Simulation summary

Formula; Symmetry; System; observed; Method; Remark; Result
(0 0 1)-oriented tetragonal intermetallic BaIn₂Ir₄Sn₄ surface; I-42m; thickness t = 9.6 Å; -; GGA-PBEsol; -; E_vac − EF 4.4 eV
tetragonal Sc₂InAlN₄ (scandium indium aluminum nitride); P4mm; (1 1 0) slab, thickness t = 8.9 Å; -; r²SCAN+D3(BJ); -; ionization potential (IP) 4.0 eV
orthorhombic intermetallic HfZr₄Al; Amm2; -; -; r²SCAN; -; avg. distance from Zr to its 12 NNs 3.150 Å
Mg2Rh3Si; Cmmm; -; -; GGA-PBEsol; -; volume 14 Å3/atom
Sr2HfSnO6; I4/m; Pb substituting for Sn, 1 in 4; -; GGA-PBEsol; -; "computed maximum bandgap in the neighbourhood of the Fermi energy 2.946 eV; computed electronic gap between occupied and empty levels 2.946 eV"
(0 0 1)-oriented orthorhombic AgAsS surface; Pnma; thickness t = 14.8 Å; -; HLE17; -; E_vac − EF 5.9 eV
orthorhombic HgZnS₂ (mercury zinc sulfide); Pna2₁; -; -; LDA; -; computed direct gap Eg,dir 0.483 eV
chalcopyrite CdSiP₂; -; -; band gap 2.2 eV; HSE; -; "computed maximum bandgap in the neighbourhood of the Fermi energy 2.015 eV; computed electronic gap between occupied and empty levels 2.015 eV"
tetragonal VHfTaC₃ (vanadium hafnium tantalum carbide); I4mm; (1 0 0) slab, thickness t = 4.7 Å; -; r²SCAN; -; E_vac − EF 4.0 eV
(1 1 0)-oriented tetragonal Be₂SeTe surface; I-42d; thickness t = 9.5 Å; -; r²SCAN; -; ionization potential (IP) 5.9 eV
rhombohedral MgHgI₂ (magnesium mercury iodide); R-3m; -; -; GGA-PBEsol; -; C44 -0.68 GPa
Ti3Se3S2Te; Cm; -; -; BEEF-vdW; -; "average DOS within approximately ±0.4 eV of the Fermi level 0.428 states/eV per atom; mixing energy relative to Ti₃S₅Te and Ti₃Se₅Te in the P31m structure -7.600 meV/atom"
monoclinic SiSTe; P2₁/c; -; -; vdW-DF-cx; doubtful: it includes the strain energy of another functional's geometry; ΔHf -0.3 eV atom⁻¹
ZrPd2Cu; Pmmn; (100) surface, 9.1 Å film; -; HISS+SOC; -; computed energy band gap 0.0 eV
trigonal Pt₂Ge (platinum germanide); P31m; Cu at the Ge position (site 1 of 2), 1 of 9 replaced; -; MS2; doubtful: it includes the strain energy of another functional's geometry; energy of substitution 1.6 eV
Sb2SSeTe; P1; neutral S vacancy (site 1 of 3), 30-atom cell; -; HSE06+D3(BJ); -; "computed maximum bandgap in the neighbourhood of the Fermi energy 0.324 eV; computed electronic gap between occupied and empty levels 0.180 eV"
trigonal Y₂HfN₃ (yttrium hafnium nitride); P-3m1; (11-20) slab, thickness t = 10.0 Å; -; r²SCAN; -; average DOS within approximately ±0.2 eV of the Fermi level 0.376 states/eV per atom
tetragonal ScRh₂Si (scandium rhodium silicide); I4/mmm; -; -; GGA-PBEsol; -; volume 14 Å3/atom
Pd9In2Sb; P4/mmm; neutral In-on-Pd antisite (site 4 of 4), 24-atom cell, from the pure elements; -; MS1; doubtful: it includes the strain energy of another functional's geometry; defect formation enthalpy ΔHf -0.4 eV
Ca2MnSnSe4; P2/m; neutral Mn vacancy, 32-atom cell, from the pure elements; -; r²SCAN; -; defect formation enthalpy ΔHf 2.1 eV
orthorhombic Rb₂PdSSe; Imm2; -; -; r²SCAN; -; volume 28 Å3/atom
triclinic Cs₆Li₉S₂Br₁₃; P1; long dopant–dopant distance; -; LDA; -; "net μ_spin per cell 2 Bohr magnetons; largest single-site spin moment (m_max) 0.373 Bohr magnetons"
trigonal intermetallic Sr₃Pt; P312; Au at the Pt position, 1 of 6 replaced; -; optB88-vdW; -; average DOS within approximately ±0.4 eV of the Fermi level 0.509 states/eV per atom
C15 TaCo₂; -; Sb at the Co position, 1 of 16 replaced; -; r²SCAN; -; "cell parameter a 6.828 Å; average distance from the impurity site to the 6 nearest atoms 2.500 Å; lattice volume change on a per-atom basis 3.314 %"
hexagonal Y₆Cu₆TeSe₂; P-62m; -; -; LDA; -; average DOS within approximately ±0.4 eV of the Fermi level 0.631 states/eV per atom
tetragonal intermetallic W₂Cr; I4/mmm; -; -; HSE; -; computed energy band gap 0.0 eV
(10-10)-oriented trigonal intermetallic Ca₂MgAg₃ surface; P-3m1; thickness t = 13.0 Å; -; HSEsol; doubtful: it includes the strain energy of another functional's geometry; surface energy per unit area 0.8 J/m²
monoclinic Cd₂Zn₄S₃Se₃; Pm; Sb at the Se position (site 2 of 3), 1 of 6 replaced; -; GGA-PBEsol; doubtful; "net μ_spin per cell 0.090 Bohr magnetons; largest single-site spin moment (m_max) 0.022 Bohr magnetons"
In2AlGaS3Se; -; sheet; -; r²SCAN; doubtful; electron affinity (EA) 4.0 eV
Y₅P₄S; -; (100) thin film, thickness ≈ 9 Å, indexed as {310} in the underlying cubic cell, Sc substituted for the outermost Y; -; HSE03; -; average DOS within approximately ±0.2 eV of the Fermi level 0.224 states/eV per atom
trigonal intermetallic Sc₂Pt₃Sn; P-3m1; -; -; GGA-PBEsol; -; lowest zone-center optical phonon frequency (negative if imaginary) 12.58 1/cm
Ba2MgPd4Sb3; P-4m2; neutral C interstitial, 30-atom cell; -; r²SCAN; -; average DOS within approximately ±0.4 eV of the Fermi level 0.370 states/eV per atom